First-principles data

| formula | symmetry | system | functional | result |
|---|---|---|---|---|
| Ge2Te5Y2 | P-3m1, trigonal | P-3m1 configuration, 43% heteroatomic pairs | rVV10 | density 5.468 g/cm³; mean distance to the nearest neighbour 2.988 Å; lattice constant a 4.322 Å; lattice constant c 36.09 Å |
| CoFeGd3 | C2/m, monoclinic | - | PBE+U | net moment 4.14 μB/atom |
| ordered Cd0.5Zn0.5F2 | - | free-standing 2D crystal, +3.6% uniaxial strain along the shortest lattice vector | LAK | calculated smallest direct gap 4.723 eV |
| lithium hexafluoroarsenate | R-3, rhombohedral | applied [11-20]–[1-100] shear of +3.38% | PET-OMat-S (machine-learned potential) | energy relative to the unstrained cell 0.722 meV/atom; shear stress 0.542 GPa |